Calculated properties

We ran Boltzmann equation in r²SCAN+rVV10, with Si's mass set to 72.6 on Er₂SiBr₂ [P-3m1, No. 164] (temperature: 300, mass of: Si, mass: 72.6) and found that its mean width of the phonons, as a share of their frequency, at 300 K by the Boltzmann equation in r2SCAN, with one element's mass changed is 0.78 %, its share of the lattice thermal conductivity that is tunnelling between modes at 300 K by the Boltzmann equation in r2SCAN, with one element's mass changed is 0.73 %, its share of the heat-carrying phonons' scattering that is by four-phonon collisions at 300 K by the Boltzmann equation in r2SCAN, with one element's mass changed is 8.0 % and its free path beyond which half of the heat is carried at 300 K by the Boltzmann equation in r2SCAN, with one element's mass changed is 36.4 nm.

We ran HSE on InGaF6 [R-3] and found that its lattice thermal conductivity in its best direction at 300 K by the Boltzmann equation in HSE06 is 4.87 W/(m K).